DFT results

* initially bare Si(100), with buckled dimers (p(2×2)), then modified (added Cl: 1.7 per nm²), recoil ejection of SiCl from the surface, kick along the outward normal to the group SiCl as a whole, which has 3 Si-Si bonds to the surface and whose Si lies 1.93 Å below the highest atom, 1.18 nm² cell at 0 K: r2SCAN molecular dynamics (remark: not checked against measurements) estimated outward kinetic energy of the ejected SiCl after a recoil of 9.227 eV 0.35 eV, estimated outward kinetic energy of the ejected SiCl after a recoil of 9.757 eV 1.74 eV, estimated outward kinetic energy of the ejected SiCl after a recoil of 10.91 eV 3.33 eV